{"compound": "amorphous In-Zn oxide (In:Zn = 1:5)", "system": "H atom (of a hydroxyl; nearest O at 0.970 and 2.47 Å; its O has Zn at 2.06 Å (which has 4 O), Zn at 2.07 Å (4 O), Zn at 2.09 Å (4 O)) at interstitial H (charge +1; as a hydroxyl; nearest metals Zn at 2.4 Å, Zn at 2.5 Å, Zn at 2.5 Å, Zn at 2.6 Å and Zn at 2.7 Å)", "method": "HSE06 on r²SCAN geometries", "remark": "such values missed their lab check, which had only other elements; a learned potential made the glass; includes a lasting rearrangement of the glass", "quadrupolar coupling C_Q(²H) [MHz]": 0.294, "η (EFG)": 0.04}
{"compound": "amorphous In-Ga-Zn oxide (In:Ga:Zn = 1:3:2)", "system": "H atom (neighbours Zn at 1.64 Å (which has 3 O), Zn at 1.71 Å (2 O); nearest O at 2.62 and 2.63 Å) at an O vacancy holding one H (charge -1; as H on metal; the missing O was bonded to 1 In, 1 Ga and 1 Zn; nearest metals Zn at 1.5 Å, Ga at 1.6 Å, In at 2.4 Å, Ga at 3.1 Å and Zn at 3.3 Å)", "method": "HSE06 on r²SCAN geometries", "remark": "such values missed their lab check, which had only other elements; a learned potential made the glass; the structure isn't a minimum in HSE06; metals trap two of the electrons, and in HSE06 such forms are almost never as stable as charge +1", "quadrupolar coupling C_Q(²H) [MHz]": 0.091, "η (EFG)": 0.07}
{"compound": "low-density amorphous InGaZnO₄ (5.24 g/cm³)", "system": "H atom (of a hydroxyl; nearest O at 0.969 and 2.64 Å; its O has Zn at 1.95 Å (which has 4 O), Zn at 2.07 Å (4 O), In at 2.35 Å (6 O)) at interstitial H (charge +1; as a hydroxyl; nearest metals Zn at 2.4 Å, Zn at 2.5 Å, In at 2.7 Å, Ga at 3.5 Å and In at 3.6 Å)", "method": "HSE06 on r²SCAN geometries", "remark": "such values missed their lab check, which had only other elements; a learned potential made the glass", "quadrupolar coupling C_Q(²H) [MHz]": 0.296, "η (EFG)": 0.02}
{"compound": "amorphous InGaZnO_x (In/Ga/Zn molar ratio 4/1/1)", "system": "H atom (neighbours In at 2.05 Å (which has 4 O), In at 2.06 Å (4 O), In at 2.32 Å (5 O); nearest O at 2.62 and 2.62 Å) at an O vacancy holding two H (charge 0; as two H on metals; the missing O was bonded to 4 In; nearest metals In at 2.2 Å, In at 2.2 Å, In at 2.2 Å, In at 2.3 Å and In at 3.7 Å)", "method": "LAK on r²SCAN geometries", "remark": "such values missed their lab check, which had only other elements; a learned potential made the glass; includes a lasting rearrangement of the glass", "quadrupolar coupling C_Q(²H) [MHz]": 0.027, "η (EFG)": 0.54}
{"compound": "a-In-Ga-O (cation ratio In:Ga = 1:1)", "system": "H atom (of a hydroxyl; nearest O at 0.999 and 1.64 Å; its O has Ga at 1.88 Å (which has 4 O), Ga at 2.12 Å (5 O), In at 2.39 Å (6 O)) at interstitial H (charge +1; as a hydroxyl; nearest metals Ga at 2.3 Å, Ga at 2.3 Å, Ga at 2.5 Å, Ga at 2.9 Å and In at 3.2 Å)", "method": "r2SCAN", "remark": "such values missed their lab check, which had only other elements; a learned potential made the glass", "quadrupolar coupling C_Q(²H) [MHz]": 0.193, "η (EFG)": 0.04}
{"compound": "amorphous InGaZnO_x (In/Ga/Zn molar ratio 1/1/4)", "system": "H atom (neighbours Zn at 1.74 Å (which has 3 O), Zn at 1.77 Å (3 O), Zn at 2.15 Å (3 O); nearest O at 2.95 and 3.02 Å) at an O vacancy holding one H (charge +1; as H on metal; the missing O was bonded to 4 Zn; nearest metals Zn at 2.0 Å, Zn at 2.0 Å, Zn at 2.0 Å, Zn at 3.0 Å and Zn at 3.4 Å)", "method": "LAK on r²SCAN geometries", "remark": "such values missed their lab check, which had only other elements; a learned potential made the glass", "quadrupolar coupling C_Q(²H) [MHz]": -0.038, "η (EFG)": 0.56}
{"compound": "amorphous InGaZnO_x (In/Ga/Zn molar ratio 3/1/1)", "system": "H atom (neighbours In at 1.82 Å (which has 4 O), In at 1.93 Å (5 O); nearest O at 2.64 and 2.68 Å) at an O vacancy holding one H (charge +1; as H on metal; the missing O was bonded to 1 In and 3 Zn; nearest metals Zn at 2.0 Å, Zn at 2.1 Å, Zn at 2.4 Å, In at 2.5 Å and In at 3.0 Å)", "method": "r2SCAN", "remark": "such values missed their lab check, which had only other elements; a learned potential made the glass", "quadrupolar coupling C_Q(²H) [MHz]": 0.062, "η (EFG)": 0.25}
{"compound": "amorphous InGaZnO_x (In/Ga/Zn molar ratio 2/2/1)", "system": "H atom (of a hydroxyl; nearest O at 0.994 and 1.72 Å; its O has Ga at 1.89 Å (which has 4 O), In at 2.17 Å (6 O)) at interstitial H (charge +1; as a hydroxyl; nearest metals Ga at 2.4 Å, In at 2.5 Å, Ga at 2.7 Å, Ga at 2.8 Å and In at 3.2 Å)", "method": "LAK on r²SCAN geometries", "remark": "such values missed their lab check, which had only other elements; a learned potential made the glass", "quadrupolar coupling C_Q(²H) [MHz]": 0.205, "η (EFG)": 0.10}
{"compound": "a-In-Ga-O (cation ratio In:Ga = 2:1)", "system": "H atom (neighbours In at 1.89 Å (which has 5 O), In at 1.96 Å (5 O); nearest O at 2.48 and 2.60 Å) at an O vacancy holding two H (charge +2; as one H on metal and a hydroxyl; the missing O was bonded to 3 In and 1 Ga; nearest metals In at 2.1 Å, Ga at 2.1 Å, In at 2.4 Å, In at 2.6 Å and In at 3.3 Å)", "method": "LAK on r²SCAN geometries", "remark": "such values missed their lab check, which had only other elements; a learned potential made the glass", "quadrupolar coupling C_Q(²H) [MHz]": 0.040, "η (EFG)": 0.85}
{"compound": "amorphous In2O3", "system": "H atom (neighbours In at 1.78 Å (which has 4 O), In at 2.25 Å (5 O); nearest O at 2.52 and 2.58 Å) at an O vacancy holding one H (charge +1; as H on metal; the missing O was bonded to 4 In; nearest metals In at 1.8 Å, In at 2.6 Å, In at 2.6 Å, In at 3.6 Å and In at 3.6 Å)", "method": "r2SCAN", "remark": "such values missed their lab check, which had only other elements; a learned potential made the glass; includes a lasting rearrangement of the glass", "quadrupolar coupling C_Q(²H) [MHz]": 0.046, "η (EFG)": 0.37}
{"compound": "amorphous InGaZnO_x (In/Ga/Zn molar ratio 1/1/2)", "system": "H atom (of a hydroxyl; nearest O at 0.966 and 2.81 Å; its O has Zn at 2.05 Å (which has 5 O), Zn at 2.06 Å (4 O), In at 2.37 Å (5 O)) at interstitial H (charge +1; as a hydroxyl; nearest metals Zn at 2.5 Å, Zn at 2.6 Å, In at 2.8 Å, Zn at 2.8 Å and Zn at 2.9 Å)", "method": "HSE06 on r²SCAN geometries", "remark": "such values missed their lab check, which had only other elements; a learned potential made the glass", "quadrupolar coupling C_Q(²H) [MHz]": 0.309, "η (EFG)": 0.01}
{"compound": "amorphous InGaZnO_x (In/Ga/Zn molar ratio 4/2/3)", "system": "H atom (of a hydroxyl; nearest O at 0.983 and 1.88 Å; its O has In at 2.14 Å (which has 6 O), In at 2.20 Å (6 O)) at interstitial H (charge -1; as a hydroxyl; nearest metals Zn at 2.5 Å, In at 2.5 Å, In at 2.5 Å, In at 2.7 Å and Zn at 2.9 Å)", "method": "r2SCAN", "remark": "such values missed their lab check, which had only other elements; a learned potential made the glass; it may ionize in a larger cell; metals trap two of the electrons, and in HSE06 such forms are almost never as stable as charge +1", "quadrupolar coupling C_Q(²H) [MHz]": 0.237, "η (EFG)": 0.07}
{"compound": "amorphous-phase Ga₂O₃", "system": "H atom (neighbours Ga at 1.52 Å (which has 3 O); nearest O at 2.41 and 2.46 Å) at interstitial H (charge -1; as H on metal; nearest metals Ga at 1.5 Å, Ga at 2.3 Å, Ga at 3.0 Å, Ga at 3.4 Å and Ga at 3.5 Å)", "method": "LAK on r²SCAN geometries", "remark": "such values missed their lab check, which had only other elements; a learned potential made the glass; usually not the lowest form at this charge; includes a lasting rearrangement of the glass", "quadrupolar coupling C_Q(²H) [MHz]": 0.099, "η (EFG)": 0.05}
{"compound": "amorphous InGaZnO_x (In/Ga/Zn molar ratio 2/1/1)", "system": "H atom (of a hydroxyl; nearest O at 0.970 and 2.39 Å; its O has In at 2.20 Å (which has 5 O), In at 2.27 Å (6 O), In at 2.42 Å (6 O)) at interstitial H (charge +1; as a hydroxyl; nearest metals In at 2.6 Å, In at 2.7 Å, In at 2.7 Å, Zn at 2.8 Å and Ga at 3.2 Å)", "method": "LAK on r²SCAN geometries", "remark": "such values missed their lab check, which had only other elements; a learned potential made the glass", "quadrupolar coupling C_Q(²H) [MHz]": 0.292, "η (EFG)": 0.04}
{"compound": "amorphous InGaZnO_x (In/Ga/Zn molar ratio 2/3/1)", "system": "H atom (of a hydroxyl; nearest O at 0.969 and 1.94 Å; its O has Ga at 2.05 Å (which has 5 O), Ga at 2.09 Å (6 O), In at 2.38 Å (5 O)) at interstitial H (charge -1; as a hydroxyl; nearest metals Ga at 2.3 Å, Ga at 2.4 Å, Ga at 2.5 Å, In at 2.5 Å and In at 2.8 Å)", "method": "HSE06 on r²SCAN geometries", "remark": "such values missed their lab check, which had only other elements; a learned potential made the glass; it may ionize in a larger cell; metals trap two of the electrons, and in HSE06 such forms are almost never as stable as charge +1", "quadrupolar coupling C_Q(²H) [MHz]": 0.282, "η (EFG)": 0.02}
{"compound": "amorphous In-Ga-Zn oxide (In:Ga:Zn = 2:1:3)", "system": "H atom (of a hydroxyl; nearest O at 1.051 and 1.40 Å; its O has In at 2.17 Å (which has 6 O), In at 2.28 Å (6 O), In at 2.46 Å (4 O)) at interstitial H (charge -1; as a hydroxyl; nearest metals Zn at 2.4 Å, Zn at 2.5 Å, In at 2.6 Å, In at 2.6 Å and In at 2.7 Å)", "method": "HSE06 on r²SCAN geometries", "remark": "such values missed their lab check, which had only other elements; a learned potential made the glass; metals trap two of the electrons, and in HSE06 such forms are almost never as stable as charge +1; includes a lasting rearrangement of the glass", "quadrupolar coupling C_Q(²H) [MHz]": 0.103, "η (EFG)": 0.06}
{"compound": "a-In-Zn-O (cation ratio In:Zn = 1:1)", "system": "H atom (of a hydroxyl; nearest O at 1.022 and 1.48 Å; its O has Zn at 2.14 Å (which has 4 O), In at 2.19 Å (5 O), In at 2.23 Å (6 O)) at interstitial H (charge -1; as a hydroxyl; nearest metals Zn at 2.5 Å, In at 2.6 Å, In at 2.7 Å, Zn at 2.8 Å and In at 2.8 Å)", "method": "LAK on r²SCAN geometries", "remark": "such values missed their lab check, which had only other elements; a learned potential made the glass; it may ionize in a larger cell; metals trap two of the electrons, and in HSE06 such forms are almost never as stable as charge +1; includes a lasting rearrangement of the glass", "quadrupolar coupling C_Q(²H) [MHz]": 0.135, "η (EFG)": 0.04}
{"compound": "a-Ga-Zn-O (cation ratio Ga:Zn = 1:1)", "system": "H atom (neighbours Ga at 1.56 Å (which has 3 O); nearest O at 2.53 and 2.62 Å) at interstitial H (charge -1; as H on metal; nearest metals Ga at 1.6 Å, Zn at 2.4 Å, Ga at 3.0 Å, Ga at 3.2 Å and Zn at 3.3 Å)", "method": "HSE06 on r²SCAN geometries", "remark": "such values missed their lab check, which had only other elements; a learned potential made the glass; usually not the lowest form at this charge", "quadrupolar coupling C_Q(²H) [MHz]": 0.071, "η (EFG)": 0.08}
{"compound": "amorphous Ga-Zn oxide (Ga:Zn = 1:2)", "system": "H atom (neighbours Ga at 1.63 Å (which has 4 O), Zn at 1.76 Å (3 O); nearest O at 2.46 and 2.52 Å) at an O vacancy holding one H (charge -1; as H on metal; the missing O was bonded to 1 Ga and 3 Zn; nearest metals Zn at 1.5 Å, Zn at 1.6 Å, Zn at 1.8 Å, Zn at 2.0 Å and Zn at 3.3 Å)", "method": "LAK on r²SCAN geometries", "remark": "such values missed their lab check, which had only other elements; a learned potential made the glass; metals trap two of the electrons, and in HSE06 such forms are almost never as stable as charge +1", "quadrupolar coupling C_Q(²H) [MHz]": 0.092, "η (EFG)": 0.05}
{"compound": "amorphous InGaZnO_x (In/Ga/Zn molar ratio 5/1/6)", "system": "H atom (neighbours Ga at 1.67 Å (which has 3 O), In at 1.83 Å (5 O); nearest O at 2.29 and 2.63 Å) at an O vacancy holding one H (charge -1; as H on metal; the missing O was bonded to 1 In, 1 Ga and 2 Zn; nearest metals Zn at 1.9 Å, Ga at 1.9 Å, In at 2.2 Å, Zn at 2.3 Å and Zn at 3.4 Å)", "method": "HSE06 on r²SCAN geometries", "remark": "such values missed their lab check, which had only other elements; a learned potential made the glass; it may ionize in a larger cell; metals trap two of the electrons, and in HSE06 such forms are almost never as stable as charge +1", "quadrupolar coupling C_Q(²H) [MHz]": 0.090, "η (EFG)": 0.19}
{"compound": "amorphous InGaZnO_x (In/Ga/Zn molar ratio 10/1/1)", "system": "H atom (neighbours In at 1.85 Å (which has 4 O), In at 2.08 Å (5 O); nearest O at 2.56 and 2.76 Å) at an O vacancy holding one H (charge +1; as H on metal; the missing O was bonded to 4 In; nearest metals In at 2.0 Å, In at 2.3 Å, In at 2.6 Å, In at 2.7 Å and Ga at 3.4 Å)", "method": "HSE06 on r²SCAN geometries", "remark": "such values missed their lab check, which had only other elements; a learned potential made the glass", "quadrupolar coupling C_Q(²H) [MHz]": 0.053, "η (EFG)": 0.19}
{"compound": "amorphous InGaZnO_x (In/Ga/Zn molar ratio 1/2/1)", "system": "H atom (neighbours Zn at 1.68 Å (which has 3 O), In at 1.98 Å (5 O); nearest O at 2.44 and 2.72 Å) at interstitial H (charge -1; as H on metal; nearest metals Zn at 1.7 Å, In at 2.0 Å, In at 2.6 Å, Zn at 3.0 Å and Ga at 3.1 Å)", "method": "r2SCAN", "remark": "such values missed their lab check, which had only other elements; a learned potential made the glass; usually not the lowest form at this charge", "quadrupolar coupling C_Q(²H) [MHz]": 0.044, "η (EFG)": 0.61}
{"compound": "amorphous Ga-Zn oxide (Ga:Zn = 1:5)", "system": "H atom (neighbours Ga at 1.64 Å (which has 3 O), Zn at 1.79 Å (3 O); nearest O at 2.73 and 2.77 Å) at an O vacancy holding one H (charge +1; as H on metal; the missing O was bonded to 1 Ga and 2 Zn; nearest metals Ga at 1.9 Å, Zn at 2.0 Å, Zn at 2.6 Å, Zn at 2.8 Å and Zn at 2.9 Å)", "method": "r2SCAN", "remark": "such values missed their lab check, which had only other elements; a learned potential made the glass; includes a lasting rearrangement of the glass", "quadrupolar coupling C_Q(²H) [MHz]": 0.074, "η (EFG)": 0.20}
{"compound": "a-In-Zn-O (cation ratio In:Zn = 1:3)", "system": "H atom (of a hydroxyl; nearest O at 0.966 and 2.13 Å; its O has Zn at 1.96 Å (which has 4 O), In at 2.13 Å (6 O)) at interstitial H (charge -1; as a hydroxyl; nearest metals Zn at 2.4 Å, In at 2.5 Å, Zn at 2.6 Å, In at 2.6 Å and Zn at 2.8 Å)", "method": "LAK on r²SCAN geometries", "remark": "such values missed their lab check, which had only other elements; a learned potential made the glass; metals trap two of the electrons, and in HSE06 such forms are almost never as stable as charge +1; includes a lasting rearrangement of the glass", "quadrupolar coupling C_Q(²H) [MHz]": 0.295, "η (EFG)": 0.06}
{"compound": "a-In-Ga-O (cation ratio In:Ga = 1:5)", "system": "H atom (neighbours Ga at 1.72 Å (which has 4 O), Ga at 1.87 Å (4 O); nearest O at 2.62 and 2.62 Å) at an O vacancy holding one H (charge +1; as H on metal; the missing O was bonded to 3 Ga; nearest metals Ga at 1.9 Å, Ga at 2.1 Å, Ga at 2.3 Å, In at 3.0 Å and Ga at 3.4 Å)", "method": "HSE06 on r²SCAN geometries", "remark": "such values missed their lab check, which had only other elements; a learned potential made the glass", "quadrupolar coupling C_Q(²H) [MHz]": 0.065, "η (EFG)": 0.19}
{"compound": "amorphous In-Ga-Zn oxide (In:Ga:Zn = 1:3:6)", "system": "H atom (neighbours Ga at 1.56 Å (which has 3 O); nearest O at 2.79 and 2.86 Å) at an O vacancy holding one H (charge +1; as H on metal; the missing O was bonded to 1 In, 1 Ga and 1 Zn; nearest metals Ga at 2.0 Å, Zn at 2.3 Å, In at 2.7 Å, Zn at 3.3 Å and Zn at 3.5 Å)", "method": "r2SCAN", "remark": "such values missed their lab check, which had only other elements; a learned potential made the glass; includes a lasting rearrangement of the glass", "quadrupolar coupling C_Q(²H) [MHz]": 0.075, "η (EFG)": 0.02}
{"compound": "amorphous InGaZnO_x (In/Ga/Zn molar ratio 5/1/3)", "system": "H atom (neighbours In at 1.84 Å (which has 4 O), In at 1.98 Å (5 O); nearest O at 2.58 and 2.65 Å) at an O vacancy holding one H (charge +1; as H on metal; the missing O was bonded to 2 In, 1 Ga and 1 Zn; nearest metals In at 2.0 Å, In at 2.2 Å, Zn at 2.5 Å, Ga at 2.8 Å and Zn at 3.6 Å)", "method": "r2SCAN", "remark": "such values missed their lab check, which had only other elements; a learned potential made the glass; the structure isn't a minimum in HSE06", "quadrupolar coupling C_Q(²H) [MHz]": 0.066, "η (EFG)": 0.07}
{"compound": "amorphous In-Ga-Zn oxide (In:Ga:Zn = 3:1:2)", "system": "H atom (neighbours Zn at 1.62 Å (which has 3 O), Zn at 1.84 Å (4 O); nearest O at 2.38 and 2.72 Å) at an O vacancy holding two H (charge 0; as two H on metals; the missing O was bonded to 2 In, 1 Ga and 1 Zn; nearest metals In at 2.1 Å, In at 2.1 Å, Ga at 2.3 Å, Zn at 2.8 Å and Ga at 3.3 Å)", "method": "r2SCAN", "remark": "such values missed their lab check, which had only other elements; a learned potential made the glass; includes a lasting rearrangement of the glass", "quadrupolar coupling C_Q(²H) [MHz]": 0.053, "η (EFG)": 0.37}